Computed values

Task: estimate the rev-vdW-DF2//r2SCAN+rVV10 result for XeF2 adsorbed on silicon (100)-(2×1) terminated with one Cl per dimer atom (molecularly adsorbed at 0.85 per nm²) (remark: not checked against measurements; at best metastable, as a reacted form is lower in r2SCAN+rVV10).
Answer: energy of adsorption, negative when adsorption is favorable -0.19 eV

Task: estimate the RPA+rSE@PBEsol//r2SCAN+rVV10 result for acetylacetone (enol) adsorbed on fluorinated monoclinic HfO2(001), with 7.6 bridging F per nm² (molecularly adsorbed at 0.95 per nm²) (remark: not checked against measurements; one of several forms of this termination; the surface is metastable, as it has a lower form).
Answer: energy of adsorption, negative when adsorption is favorable -1.56 eV

Task: estimate the optB88-vdW//rev-vdW-DF2 result for SiF3CH3 on the Si-terminated PtSi(011) surface (axes b < a < c) (remark: the same calculation in rev-vdW-DF2 missed its lab check).
Answer: E_ad (negative = bound) -0.39 eV and formation energy referenced to gas-phase CH4, SiH4, HF and H2 -4.41 eV

Task: estimate the rev-vdW-DF2 result for Al(Me-amd)(CH3)2 adsorbed on Ru(10-11) (Me-amd: N,N'-dimethylacetamidinate) (remark: this method missed its lab check; some starts fell apart, so it may be short-lived).
Answer: E_ad (negative = bound) -3.11 eV and energy of formation from Al(s), CH4(g), NH3(g) and H2(g) 1.48 eV

Q: What does RPBE-D3//r2SCAN+rVV10 give for acetic acid adsorbed on bare rutile SnO2(110) (molecularly adsorbed at 0.78 per nm²) (remark: depends on the slab's thickness; at best metastable, as a reacted form is lower in r2SCAN+rVV10)?
A: The energy of adsorption, negative when adsorption is favorable is -1.04 eV.

Q: What does RPBE-D3//r2SCAN+rVV10 give for Al2Me6 adsorbed on hydroxylated α-Al2O3(0001), with 15.3 bridging OH per nm² (molecularly adsorbed at 0.73 per nm²) (remark: not checked against measurements; partly dissociated, with a bond stretched by over 18%)?
A: The energy of adsorption, negative when adsorption is favorable is -1.35 eV.

Q: What does r2SCAN+rVV10//rev-vdW-DF2 give for P(CH3)3 adsorbed on Cu(111) (remark: the same calculation in rev-vdW-DF2 missed its lab check)?
A: The E_ad (negative = bound) is -1.77 eV and the E_form (ref. CH4(g), PH3(g), H2(g)) is -0.27 eV.

Task: estimate the r2SCAN+rVV10 result for CH4 on unpassivated amorphous InGaZnO4 (molecularly adsorbed at 0.86 per nm²) (remark: not checked against measurements; one small patch, and a learned potential made the glass).
Answer: energy of adsorption, negative when adsorption is favorable -0.41 eV